Computed values

| Formula | Symmetry | Functional | Remark | Formation energy [eV/atom] |
|---|---|---|---|---|
| In4GaAl3As8 | P-4m2 | SCAN | doubtful: it includes the strain energy of another functional's geometry | -0.42 |